Simulation summary

Within DFT-PBEsol, FeMnO₃ (iron manganese oxide) in P2₁/m, No. 11 is found to have a DOS within ~0.2 eV of EF of 0.380 states/eV per atom, a spin polarization around the Fermi energy of -96.56 % and a maximum spin magnetic moment on a single atom of 3.620 μ_B. wurtzite GaP in P6₃mc, No. 186 was studied in GLLB-SC, where its effective mass of electrons equals 0.19 mₑ. Experiment gives GaP (F-43m) an electron mass of 0.25 m_e (n-type, cyclotron mass, B along [100], pulsed-field cyclotron resonance). α-Sr2CrO4 in I4/mmm (spins parallel) was studied in DFT-r2SCAN, where its DOS within ~0.4 eV of EF equals 0.341 states/eV per atom, its spin polarization around the Fermi energy equals 99.99 % and its maximum spin magnetic moment on a single atom equals 1.663 μ_B. HfNbSe₄ (hafnium niobium selenide) in P3̄m1, No. 164 was studied in r2SCAN+rVV10, where its unit-cell parameter a equals 3.632 Å, its unit-cell parameter c equals 24.83 Å, its density equals 6.875 g/cm^3 and its average nearest-neighbor distance ⟨dNN⟩ equals 2.635 Å. Within WC, η-AuSn₄ in Ccce, No. 68 is found to have a theoretical band gap of 0.00 eV. Within DFT-r2SCAN, intermetallic Y₂ScMo₉ in R3̄m, No. 166 is found to have a DOS within ~0.4 eV of EF of 0.848 states/eV per atom. Ba₂SrLu₄O₉ (barium strontium lutetium oxide) in R32, No. 155 (at 20 GPa) was studied in mBEEF, where its theoretical band gap equals 4.04 eV. intermetallic Mg₃Cu₄In in I4/mmm, No. 139 was studied in DFT (LDA), where its DOS within ~0.2 eV of EF equals 0.216 states/eV per atom. HfTiVTe₆ (hafnium titanium vanadium telluride) in P3m1, No. 156 (-1.6% biaxial strain in the (0001) plane) was studied in HSE06+D3(BJ), where its maximum spin magnetic moment on a single atom equals 1.658 μ_B. Within DFT-r2SCAN, VSiP in P4/nmm, No. 129 is found to have a DOS within ~0.2 eV of EF of 0.180 states/eV per atom, an arithmetic mean of the Voigt and Reuss shear moduli of 123.5 GPa, a VRH Young's modulus of 299.2 GPa, an elastic modulus C11 of 355.6 GPa, an elastic modulus C12 of 94.12 GPa and an elastic modulus C13 of 58.18 GPa. intermetallic Nb₂Fe₃Ni in R3̄m, No. 166 (spins up-up-down) was studied in DFT-PBEsol, where its theoretical band gap equals 0.00 eV. Within optB86b-vdW, Mn2GaAl in P4/mmm is found to have a DOS within ~0.2 eV of EF of 0.845 states/eV per atom, an average Fermi velocity of 2.387 10⁵ m/s, a spin polarization around the Fermi energy of -70.00 % and a maximum spin magnetic moment on a single atom of 1.827 μ_B.